Computed values

Crystal & Space group & Theory & Result \\
\hline
K$_5$NpO$_6$ & C2/m, no. 12 & r2SCAN shifted to the HSE06 gap & index of refraction at 11° to the a-axis for a wavelength of 589 nm 1.83; refractive index along the b axis at 589 nm 1.83; refractive index at 32° from [001] at a wavelength of 589 nm 1.85 \\
AlTc$_3$O$_{12}$ & R3c, no. 161 & r2SCAN shifted to the HSE06 gap & refractive index at 589 nm (E ⊥ c) 2.04; real part of the refractive index for E ∥ c at 589 nm 1.99 \\